Calculated properties

When Nb₃Ta₄ (P6/mmm, No. 191) ((0001) plane strained biaxially by -1.2%) is calculated with HSE (remark: without LO-TO splitting), the highest-frequency Γ mode without LO–TO splitting is 335 1/cm.

We ran GGA-PBEsol on Sn5SiC2 (R3m) (remark: without LO-TO splitting) and found that its highest-frequency Γ mode without LO–TO splitting is 573 1/cm.

We ran GGA-PBEsol on LaZrAs (P4/nmm) (remark: without LO-TO splitting) and found that its highest-frequency Γ mode without LO–TO splitting is 250 1/cm.

When Cd₂O₈Zr₃ (C2/m, No. 12) (uniaxially strained by -2.4% along [001]) is calculated with GGA-PBEsol (remark: without LO-TO splitting), the highest-frequency Γ mode without LO–TO splitting is 652 1/cm.

When Sb4AlNAs4 (I-4) (-1% uniaxial strain along [110]) is calculated with r²SCAN (remark: without LO-TO splitting), the highest-frequency Γ mode without LO–TO splitting is 392 1/cm.

We ran MACE-MPA-0 (machine-learned potential) on Hg₃MgNiRh (C2/m, No. 12) (under an applied pressure of 12 GPa) (remark: without LO-TO splitting) and found that its highest-frequency Γ mode without LO–TO splitting is 352 1/cm.

When LaAuN (P4/nmm) is calculated with optPBE-vdW (remark: without LO-TO splitting), the highest-frequency Γ mode without LO–TO splitting is 420 1/cm.

When Cl₂Cs₂F₄Ti (C2/m, No. 12) is calculated with GGA-PBEsol (remark: without LO-TO splitting), the highest-frequency Γ mode without LO–TO splitting is 585 1/cm.

We ran HSE06+D3 on HfSeH2 (R-3m) (-2% biaxial strain in the (0001) plane) (remark: without LO-TO splitting) and found that its highest-frequency Γ mode without LO–TO splitting is 1503 1/cm.

We ran r²SCAN on O₈Si₃Ti (C2/m, No. 12) (remark: without LO-TO splitting) and found that its highest-frequency Γ mode without LO–TO splitting is 912 1/cm.

When AsGaIn₂Sb₂ (P4̄m2, No. 115) (under an applied pressure of 4 GPa) is calculated with GGA-PBEsol (remark: without LO-TO splitting), the highest-frequency Γ mode without LO–TO splitting is 232 1/cm.

When Mg2Zn2S3Te (R3m) (+1.5% biaxial strain in the (0001) plane) is calculated with r²SCAN (remark: without LO-TO splitting), the highest-frequency Γ mode without LO–TO splitting is 391 1/cm.